Calculated properties

When the (110) surface of V8Al [I4/mmm] (film 18.9 angstroms in thickness) is calculated with DFT-PBEsol, the surface energy γ is 3.0 J m⁻².